Hf_Al in platinum dialuminide (PtAl2) (#225) was studied in RPBE on r2SCAN geometries (remark: not checked against measurements), where its Hf impurity formation energy, referenced to bulk Hf and bulk Al equals 0.39 eV. Cu_Zr in zirconium disilicide (ZrSi2) (#63) (chemical-potential range limited by precipitation of the pure elements or by vacancies forming spontaneously, without other compounds as competing phases) was studied in PBEsol on r2SCAN geometries (remark: not checked against measurements), where its heat of solution of bulk copper at the Zr-rich limit equals 3.72 eV and its heat of solution of bulk copper at the Si-rich limit equals 1.44 eV.